A F atom occupying a N lattice site next to a Ga vacancy defect in GaN (Cs-symmetric defect, net charge -1) was studied in PBEsol at r2SCAN's lattice, where its average F–Ga bond length (3 bonds of the defect F, 72-site supercell, single k-point) equals 2.088 angstrom.